DFT results

When Si5Ge4Sn in Imm2 (at 6 GPa) is calculated with HSE06, the average volume per atom is 21.0 Å^3/atom.
When Cu4HF3 in Pm-3m is calculated with HSE06, the average volume per atom is 11.1 Å^3/atom.